At the r2SCAN on HSE06 geometries level, vanadium (V, which isn't a vacancy) on La's site in hexagonal La2O3 (P-3m1) (charge +1, spin 1/2, about Cs symmetry, nucleus: La with 7 O at 2.37 to 2.72 Å, 3.97 Å from the atom with the most spin, mean of 2 alike) (remark: hardly checked against measurements for such a metal; the isotropic part lacks core polarization) shows an isotropic hyperfine constant a_iso of ¹³⁹La of -3.21 MHz and an anisotropic HF constant b of ¹³⁹La (defined by A∥ = a + 2b) of -0.23 MHz.